DFT results

When Cd$_6$S$_2$SeTe$_3$ (Cm) is calculated with rSCAN (remark: doubtful: it includes the strain energy of another functional's geometry), the formation energy is -0.6 eV per atom.
We ran optB88-vdW on a neutral W-site vacancy (next to 4 Ta and 4 W) in TaW$_2$Mo intermetallic (Pmmm) (supercell size: 32 atoms) and found that its density of states within about 0.4 eV of the Fermi level is 0.583 states/eV per atom.
When the (010) surface of In3Al2As4Sb (Imm2) (4.3 Å film) is calculated with HSE06 hybrid DFT, the ionization energy is 5.1 eV.
When a La-on-Ca substitution in calcium palladium phosphide (CaPd$_4$P$_2$) (P4$_2$/mnm) (1 in every 4 substituted) is calculated with r2SCAN meta-GGA, the density of states within about 0.4 eV of the Fermi level is 0.513 states/eV per atom.
We ran DFT (PBEsol) on a neutral O vacancy (next to 1 Te) in Ba2La2CoTe2O12 (R-3) (38-atom cell) and found that its net spin moment of the cell is 6 μB and its largest spin moment on one atom is 2.469 μB.
We ran DFT (PBEsol) on niobium gallium carbide (Nb$_4$GaC$_3$) (P6$_3$/mmc) and found that its formation energy is -0.7 eV per atom.
When lithium vanadium selenide (LiVSe$_2$) (R3m) is calculated with PET-OMAD-S+D3(BJ) (machine-learned potential), the lowest optical phonon at the zone centre (negative if imaginary) is 161.5 cm⁻¹.
When Pd$_2$AuCu$_2$ intermetallic (C2/m) is calculated with HSE06 hybrid DFT (remark: doubtful: it includes the strain energy of another functional's geometry), the formation energy is -0.2 eV per atom.
We ran DFT (PBEsol) on a N-on-O substitution (2-fold site) in lithium potassium sulphate (KLiSO$_4$) (P6$_3$) (1 in every 24 substituted) and found that its net spin moment of the cell is 1 μB and its largest spin moment on one atom is 0.440 μB.
We ran HSE06 hybrid DFT on trichromium dicarbide (Cr$_3$C$_2$) (Cmcm) and found that its density of states within about 0.4 eV of the Fermi level is 0.489 states/eV per atom.
We ran GAM on a N-on-O substitution (next to 3 Lu) in yttrium lutetium scandium oxide (Y$_2$LuScO$_6$) (P-6m2) (1 in every 18 substituted) (remark: doubtful: it includes the strain energy of another functional's geometry) and found that its substitution energy is 5.4 eV.
We ran HSE06 hybrid DFT on the (110) surface of ScZrRuCo (P4mm) (6.7 Å film) (remark: doubtful) and found that its largest spin moment on one atom is 1.682 μB.
When a Re-on-W substitution in tungsten titanium carbide (WTi$_3$C$_4$) (I4/mmm) (1 in every 4 substituted) is calculated with r2SCAN+SOC (remark: doubtful: it includes the strain energy of another functional's geometry), the substitution energy is 0.9 eV.
When a (11-20) film of CsPtF6 (about 8 Å thick (on the ordered crystal's own axes)) is calculated with r2SCAN meta-GGA, the work function is 8.2 eV.
We ran DFT (PBEsol) on a neutral Pd-on-Co antisite in CoPdNi5 (I4mm) (35-atom cell, from the pure elements) and found that its formation energy is 0.1 eV.
When LaAgGa2Al (I-4m2) is calculated with SevenNet-0 (machine-learned potential), the lowest optical phonon at the zone centre (negative if imaginary) is 28.91 cm⁻¹.
When a neutral Au vacancy (site 3 of 5) in Au12Ag3Ga (P4/mmm) (32-atom cell) is calculated with r2SCAN meta-GGA, the mean outward shift of the defect site's first shell of neighbours is -0.030 Å and the largest shift of a host atom is 0.069 Å.
When the (11-20) surface of indium manganese gallium fluoride (InMnGaF$_6$) (P312) (t$_{film}$ = 8.1 Å) is calculated with r2SCAN meta-GGA, the largest spin moment on one atom is 4.416 μB.
When the (101) surface of PtPd$_2$Al intermetallic (I4/mcm) (t$_{film}$ = 4.4 Å) is calculated with r2SCAN+SOC, the calculated band gap is 0.0 eV.
We ran r2SCAN+D3(BJ) on a neutral Se-site vacancy (site 7 of 7) in HfSn$_4$S$_3$Se$_7$ (P3m1) (supercell size: 45 atoms) and found that its mean outward shift of the defect site's first shell of neighbours is 0.062 Å and its largest shift of a host atom is 0.577 Å.
We ran HSE06 hybrid DFT on the (010) surface of PbGe$_2$F$_6$ (C2/m) (t$_{film}$ = 13.9 Å) and found that its calculated smallest direct gap is 4.560 eV.
When the (11-20) surface of Co$_2$Pt$_2$Ni$_3$ intermetallic (R-3m) (t$_{film}$ = 5.2 Å) is calculated with r2SCAN+rVV10, the density of states within about 0.2 eV of the Fermi level is 0.981 states/eV per atom, the spin polarisation near the Fermi level is -62.75 % and the largest spin moment on one atom is 2.170 μB.
We ran DFT (PBEsol) on Nb2RhCo (P4/mmm) (remark: without LO-TO splitting) and found that its highest zone-center phonon is 231 cm⁻¹.
When Sn substituting for In (site 3 of 3) in Ca2In8Ga (Cmmm) (1 in 24) is calculated with r2SCAN meta-GGA, the lattice constant a is 6.724 Å, the lattice constant b is 6.772 Å, the lattice constant c is 12.49 Å, the mean distance from the doped site to its 11 nearest neighbours is 3.265 Å and the change in volume per atom is 0.164 %.
When tetragonal antiperovskite Cr$_3$NAs is calculated with HSE12, the density of states within about 0.4 eV of the Fermi level is 0.249 states/eV per atom, the spin polarisation near the Fermi level is 56.64 % and the largest spin moment on one atom is 3.317 μB.
We ran HSE06 hybrid DFT on the (110) surface of full-Heusler MgPd$_2$Sb (t$_{film}$ = 4.6 Å) (remark: doubtful: it includes the strain energy of another functional's geometry) and found that its surface energy is 0.8 J/m².
When HfZr$_3$CN$_3$ (Pm-3m) is calculated with r2SCAN+rVV10, the density of states within about 0.4 eV of the Fermi level is 0.295 states/eV per atom.
We ran r2SCAN meta-GGA on neutral antisite P on the Ga sublattice in InGaB$_2$P$_4$ (Amm2) (relative to the pure elements, supercell of 32 atoms) and found that its formation energy is 2.6 eV.
We ran r2SCAN+rVV10 on a Ga-on-As substitution (6-fold site) in alpha-arsenic(III) telluride (1 in every 12 substituted) and found that its lattice constant b is 4.018 Å, its lattice constant c is 9.974 Å, its mean distance from the doped site to its 6 nearest neighbours is 2.842 Å and its change in volume per atom is -0.685 %.
When beryllium cadmium zinc sulfide (BeCdZn$_2$S$_4$) (R3m) is calculated with r2SCAN meta-GGA, the lattice constant a is 3.788 Å and the lattice constant c is 37.86 Å.
We ran OFR2 on Ca2Zn2CuAl (Cmcm) (remark: doubtful: it includes the strain energy of another functional's geometry) and found that its formation energy is -0.3 eV per atom.
We ran MS-B86bl on a neutral Sb-site vacancy (site 1 of 3) in magnesium lanthanum nickel antimonide (MgLa$_2$Ni$_3$Sb$_4$) (P-4m2) (relative to the pure elements, supercell of 30 atoms) (remark: doubtful: it includes the strain energy of another functional's geometry) and found that its formation energy is 1.6 eV.